Simulation summary

Within DFT (PBEsol), the ordered CdS0.6Te0.4(100) surface (No. 44) (4.3 Å thick film) is found to have a calculated minimum direct band gap of 2.096 eV. Within DFT (PBEsol), InAlPSb (No. 156) is found to have a lowest optical phonon frequency at Γ (imaginary shown as negative) of 46.46 cm⁻¹. Within hybrid DFT (HSE06), neutral antisite Ag on the Pd sublattice (6-fold site) in PdAgO2 (No. 12) (24-atom supercell) is found to have a calculated energy gap between occupied and unoccupied states of 0.000 eV. Pb on the Nb site (5-fold site) in BaNb4O6 (No. 123) (dopant: Pb, 12.5%) was studied in PBEsol+DMFT, where its largest long-lived d-shell local moment in the paramagnetic state equals 0.172 μB and its largest instantaneous d-electron local moment equals 1.559 μB.